## Sb_5 adsorbed on pristine β-Mo2N(001), lowest heaped or upright form
GGA-PBEsol results
shortest Sb-Sb distance within the cluster: 2.76 Å
shortest distance to a surface Mo atom: 2.77 Å
net Bader charge on the cluster: -0.75 e
net Hirshfeld spin moment on the cluster: 0.0 μB
adhesion energy against the free cluster frozen in this shape (positive if bound): 11.34 eV

## (0001) surface of ruthenium carrying 8.9 F per nm² on the terrace, etch step *RuF4 + *F → RuF5(g) (the Ru is an adatom, and takes F from the terrace), 1.01 nm² cell
rev-vdW-DF2//r2SCAN+rVV10 results
remark: not checked against measurements; the open-shell product is less sure
reaction energy (to the separated products): 3.06 eV
desorption energy of the gaseous product: 3.22 eV

## single-layer Ga2S3 with an α-In2Se3-type structure, at +2% biaxial strain, in a form that is polar, but stacked as AbBaC, on the polar form's lattice
r²SCAN results
remark: not checked against measurements
energy relative to the polar form: 3.57 meV per 5-atom cell

## the aqueous equilibrium [PtCl4(H2O)2] + Cl⁻ ⇌ [PtCl5(H2O)]⁻ + H2O
DLPNO-CCSD(T)/CBS//B3LYP-D4 plus ωB97M-V/SMD solvation with no outer waters results
remark: the same calculation in ωB97M-V/SMD missed its lab check; the method's mean absolute error on like measurements is 9.5 log units
log10 of the binding constant at 25 °C: 14.1

## amorphous In2O3, O atom (bonded to 3 In; 2.76 Å from the defect) at interstitial H (charge -1; as H on metal; nearest metals In at 1.9 Å, In at 2.0 Å, In at 2.9 Å, In at 3.1 Å and In at 3.1 Å)
LAK on r2SCAN geometries results
remark: such values missed their lab check; a learned potential made the glass; usually not the lowest form at this charge
quadrupole coupling C_Q of ¹⁷O: 4.79 MHz

## the reaction 5 Al(C2H5)3(g) + TaF5(g) → Ta(s) + 5 Al(C2H5)2F(g) + 5/2 C2H4(g) + 5/2 C2H6(g)
CCSD(T) with measured sublimation enthalpies results
reaction enthalpy at 298 K: -1.90 eV

## gas-phase reaction Si(NMe2)4 + H2O → Si(NMe2)3(OH) + HNMe2
PBE0-D3(BJ) results
magnitude of the transition state's imaginary frequency: 628 cm-1
O-H distance in the transition state (breaking bond): 1.290 Å
Si-N distance in the transition state (breaking bond): 1.900 Å
N-H distance in the transition state (forming bond): 1.178 Å
Si-O distance in the transition state (forming bond): 2.148 Å

## gas-phase electron-impact dissociative ionization e + NbOF2 → NbF2⁺ + O + 2e
PBE0-D3(BJ)//ωB97X-D3(BJ) results
remark: not checked against measurements
thermochemical threshold energy at 0 K: 15.14 eV

## α-cristobalite SiO2(101) with 4.9 Q3 silanols (single Si-OH) per nm², reaction O-Zr(C5H5)(NMe2)2* + O3 → O-Zr(NMe2)2(C5H5O3)* (oxidant's insertion; following O-H* + ZrCp(NMe2)3 → O-Zr(C5H5)(NMe2)2* + HNMe2; the grafted Zr is bonded to one O of the surface), 1.63 nm² cell
RPBE//r2SCAN+rVV10 results
remark: not checked against measurements; one determinant describes ozone poorly
transition-state energy (relative to the separated reactants): 0.40 eV
reverse barrier: 0.39 eV

## initially bare Rh(100), after adsorbing 20.9 O per nm², 1.15 nm² cell
r2SCAN+rVV10 results
remark: a rebuilt layer, which a real surface needn't reach; from a provisional projection; its electronic state is in doubt; r2SCAN+rVV10's magnetism here may be an artefact; this coverage is unstable against its neighbours, or a lower structure was missed
mean O-Rh ICOHP (added O bonded to 3 Rh): -3.67 eV
mean O-Rh bond order ICOBI (added O bonded to 3 Rh): 0.53

## CHCCCHCHC adsorbate on Ir(211)
rev-vdW-DF2 results
net Bader charge on the adsorbate: -0.75 e
work function change on adsorption (one adsorbate per 1.09 nm²): -0.71 eV
highest harmonic wavenumber of the adsorbate: 3095 cm-1

## tetragonal P42/nmc Hf0.5Zr0.5O2 with Sc substituting 12.5% of the cation sites and charge-compensating vacancies on 3.12% of the O sites, clamped to the polar phase's (001) plane at 0% biaxial strain, in its own lowest orientation, one quasi-random Hf14Zr14Sc4O62 cell
DFT-LDA results
remark: the same calculation in r2SCAN+rVV10 missed its lab check
mean static permittivity (at fixed strain): 40.7
static permittivity normal to the film (at fixed strain, with its fourfold axis in the film's plane): 48.4
lowest principal static permittivity (at fixed strain): 21.2
middle principal static permittivity (at fixed strain): 48.4
highest principal static permittivity (at fixed strain): 52.6

## W (110), bare, reaction Ru(dmbd)(CO)3 → Ru(dmbd)(CO)2* + CO* (Ru(dmbd)(CO)3 = tricarbonyl(2,3-dimethylbutadiene)ruthenium), 1.13 nm² cell, gas at 10 Pa
transition-state theory on optB88-vdW//r2SCAN+rVV10 results
remark: r2SCAN+rVV10 missed its lab check on sticking probabilities
log10 of the rate constant of the reaction from the adsorbed state in s⁻¹ (250 °C): 9.2

## bare TiN(100), reaction MoF6 → MoF5* + F* at a full inhibitor layer of aniline (bound by aniline → C6H6N* + ½ H2; 4.5 per nm²), less one molecule per cell,, 1.78 nm² cell, gas at 10 Pa
transition-state theory on rev-vdW-DF2//r2SCAN+rVV10 results
remark: not checked against measurements; from a constrained structure, not a true saddle; the adsorbed precursor is ionized, so this holds only at about one per cell; the rate leaves out the wait in a deeper state, so may be far too fast; the top may be a constrained point on the way into the layer; with estimated vibrations
Arrhenius activation energy of the reaction from the adsorbed state (400 °C): 0.12 eV
log10 of the rate constant of the reaction from the adsorbed state in s⁻¹ (400 °C): 11.3

## near-interfacial O_i defect in an a-Al2O3/a-InGaZnO4 stack, 2.3 Å into the amorphous InGaZnO4 from interface 1, bonded to 2 O at charge +2, bonded to 2 Ga + 1 Zn at charge -2
HSE results
remark: one site in one model; a metastable level; the glass itself may hold the carrier; the defect moves or rebonds away from this site; this method missed its lab check; includes rebonding
vertical level above valence band of amorphous InGaZnO4 (charge +1 to 0): 2.82 eV
relaxation energy after the vertical transition (charge +1 to 0): 2.05 eV
mass-weighted displacement ΔQ between the charge states (+1/0): 17.4 amu^½ Å

## freestanding (111)-oriented ZrO2 thin film 5 cation layers thick, cut from the ferroelectric orthorhombic Pca2_1 phase, polar axis c, with 2 × (OH⁻ added on the positive face and H⁺ added on the negative face) per 46 Å² cell
LDA on r2SCAN+rVV10 geometries results
remark: not checked against measurements; sensitive to the arrangement of H
vacuum level at the polarization's positive face minus that at its negative face: 0.02 eV